Computed values

Compound & Method & Shortest bond between an W atom of the adsorbate and an W atom of the surface [Å] & Minimum adsorbate–surface F–W distance [Å] & Minimum adsorbate–surface O–W distance [Å] & Longest W-F bond length in the adsorbate [Å] & r(W–O) within the adsorbate [Å] \\
\hline
WOF$_3$ on W(110) & rev-vdW-DF2 & 2.57 & 2.23 & 1.97 & 2.02 & 1.86 \\